{"formula": "HCl adsorbed on bare tetragonal SrTiO₃(001) with SrO termination", "case": "molecularly adsorbed at 0.83 per nm²", "xc": "r²SCAN+rVV10", "remark": "the real surface's reconstruction is left out; at best metastable, as a reacted form is lower in r2SCAN+rVV10", "length of the shortest adsorbate-to-surface Cl-Sr bond [Å]": 3.37, "largest change in chlorine-hydrogen bond length on adsorption [Å]": 0.013}